| Crystal | Symmetry | System | Theory | Remark | Result |
|---|---|---|---|---|---|
| molybdenum disilicide | I4/mmm | vacancy-mediated Cu diffusion, on Mo's site, paired with a vacancy of Mo, rich limits set by the pure elements or spontaneous vacancies, ignoring other compounds | DFT-r2SCAN | this method missed its lab check; may not be converged with the cell's size; an upper bound; diffusion in real samples may be far faster | Mo-rich activation energy for diffusion via equilibrium vacancies 10.02 eV; Si-rich activation energy for diffusion via equilibrium vacancies 8.61 eV |
| tantalum mononitride | P6̄m2 | vacancy-mediated Ag diffusion, on N's site, paired with a vacancy of N, rich limits set by the pure elements or spontaneous vacancies, ignoring other compounds | RPBE on r2SCAN geometries | the same calculation in r2SCAN missed its lab check; may not be converged with the cell's size; an upper bound; diffusion in real samples may be far faster | Ta-rich activation energy for diffusion via equilibrium vacancies 4.77 eV; N-rich activation energy for diffusion via equilibrium vacancies 6.66 eV |
| hafnium mononitride | Fm3̄m | vacancy-mediated Co diffusion, on N's site, paired with a vacancy of N, rich limits set by the pure elements or spontaneous vacancies, ignoring other compounds | RPBE on r2SCAN geometries | the same calculation in r2SCAN missed its lab check; diffusion in real samples may be far faster | Hf-rich activation energy for diffusion via equilibrium vacancies 2.70 eV; N-rich activation energy for diffusion via equilibrium vacancies 3.47 eV |
| TiAlN₂ | I4₁/amd | vacancy-mediated Mn diffusion on the N sublattice, an ordered alloy | optB86b-vdW on r2SCAN geometries | the same calculation in r2SCAN missed its lab check; a lower path may be missing; diffusion in real samples may be far faster | diffusion activation energy at the equilibrium vacancy concentration, N₂ reference 6.25 eV |